* substitutional Si at the Al site of the Σ5 (210)[001] symmetric tilt grain boundary in CsCl-type RuAl, replacing the most tightly squeezed aluminum atom, one solute atom for every 1.19 nm²: r²SCAN (remark: not checked against measurements) impurity segregation energy with respect to a substitutional lattice site in bulk RuAl (negative if bound) -0.39 eV
* Mn substituting for Ru at the metastable form of the coincidence interface of RuAl(110) with O-terminated α-quartz SiO2(0001), solute on an Ru site 0.5 Å from the interface, one per 1.26 nm², 10:6 cell match, 0° rotation, SiO$_{2}$ strain 1.1% and -1%: r²SCAN (remark: not checked against measurements; an idealized interface, with no sites tried inside the SiO2; the partner has distorted; the clean interface may be only metastable; the host has moments that may be an artifact; the interface was relaxed in a higher electronic state) impurity segregation energy with respect to a substitutional lattice site in bulk RuAl (negative if bound) -1.81 eV